Simulation summary

r²SCAN run on HfFeC in P-62m finished: net spin moment (with spin-orbit coupling) = 0.34 μB per formula unit